r²SCAN gives AlNi$_{4}$La$_{2}$Si (#164) a volume of 18.0 Å³/atom.
r2SCAN+U predicts that tetragonal CoBiO$_{3}$ has an electrons per atom (filled shells, Bi 6s) of 1.7, a band centre from the valence band top (filled shells, Bi 6s) of -8.33 eV, an electrons per atom (filled shells, Bi 6p) of 1.3, a band centre from the valence band top (filled shells, Bi 6p) of -3.47 eV, an electrons per atom (filled shells, Co 3d) of 6.9 and a band centre from the valence band top (filled shells, Co 3d) of -4.06 eV.
r²SCAN gives InAu$_{2}$Ca$_{8}$ (#12) a formation energy of -0.45 eV/atom.
r²SCAN predicts that LiBi2IrO6 (P21/c, No. 14) has an electron mass (along b) of 1.9 m_e, an electron mass (at 11° from the normal to the ab plane) of 3.6 m_e and an electron mass (at 11° from a) of 7.5 m_e.
r²SCAN predicts that PuPm$_{3}$Na$_{4}$S$_{8}$ (#166) has a nearest neighbours (Pu–S) of 2.81 Å, a nearest neighbours (Pm–S) of 2.83 Å and a nearest neighbours (Na–S) of 2.94 Å.
r²SCAN predicts that PdRh$_{2}$B$_{2}$ (#9) has a mean Bader basin volume (Rh) of 14.7 Å³, a mean Bader basin volume (Pd) of 14.6 Å³ and a mean Bader basin volume (B) of 6.4 Å³.
r²SCAN gives IrYB (#187) a states at Fermi level with spin-orbit coupling of 0.74 per eV per atom and a cohesive energy with spin-orbit coupling of 6.31 eV/atom.
r²SCAN gives La2Au6Zn (P-3m1) a resistivity times mean free path along worst axis of 16.0 ×10⁻¹⁶ Ω m².
r2SCAN shifted to the HSE06 gap predicts that Ga$_{3}$KFr$_{2}$F$_{12}$ (#166) has a refractive index at 589 nm (across c) of 1.48 and a refractive index at 589 nm (along c) of 1.49.
r²SCAN gives Cr$_{2}$SbS$_{2}$ (#11) an electrons per atom (filled shells, Cr 3d) of 4.9, a band centre from the Fermi level (filled shells, Cr 3d) of -2.19 eV, an electrons per atom (filled shells, Sb 5s) of 1.7, a band centre from the Fermi level (filled shells, Sb 5s) of -9.11 eV, an electrons per atom (filled shells, Sb 5p) of 3.4 and a band centre from the Fermi level (filled shells, Sb 5p) of -2.65 eV.
r2SCAN+rVV10 gives CuPbRbS$_{2}$ (#13) a volume of 28.5 Å³/atom.
r²SCAN gives Sc2RhZn (Fm-3m) a colour CIELAB (L*) of 64, a colour CIELAB (a*) of 7, a colour CIELAB (b*) of -5 and a colour CIELAB (C*) of 8.